Computed values

Calculations on half-Heusler MgNiBi (F-43m) with GGA-PBE yield a formation enthalpy of -0.21 eV atom⁻¹.

Calculations on TiTa (Pm-3m) with GGA-PBE yield a formation enthalpy of 0.11 eV atom⁻¹.

Calculations on NaRuO3 (Pnma) with r2SCAN+rVV10 yield a formation enthalpy of -1.42 eV atom⁻¹.

With r2SCAN+rVV10, we obtain for Ba4Mo9S22 (P-1) a formation enthalpy of -1.28 eV atom⁻¹.

With r2SCAN+rVV10, we obtain for NiCr2S4 (I41/amd) a formation enthalpy of -0.90 eV atom⁻¹.

Calculations on LiCdVO4 (Cmcm) with r²SCAN yield a formation enthalpy of -2.24 eV atom⁻¹.

With HSEsol, we obtain for Rb2GeTe2S (C2/m) a formation enthalpy of -0.82 eV atom⁻¹.

Calculations on Na2Ca3V2F12 (C2/m) with r2SCAN+U yield a formation enthalpy of -3.56 eV atom⁻¹.

With r2SCAN+rVV10, we obtain for BiIrSe (Pmn21) a formation enthalpy of -0.29 eV atom⁻¹.

Calculations on HgTi2N2Cl4 (P21/c) with r2SCAN+rVV10 yield a formation enthalpy of -1.52 eV atom⁻¹.

Calculations on RbO4 (I422) with r²SCAN yield a formation enthalpy of -0.40 eV atom⁻¹.

With r2SCAN+rVV10, we obtain for In4SnTeSe4 (R3m) a formation enthalpy of -0.56 eV atom⁻¹.